Crystal  System  Theory  Remark  Segregation energy from the same sort of site in bulk RuAl (negative if bound) (most stable site) [eV]
substitutional Cl on the Al site of the Σ9(221)[11̄0] symmetric tilt grain boundary in CsCl-type RuAl  1.25 solute atoms/nm²  RPBE  not checked against measurements  -1.09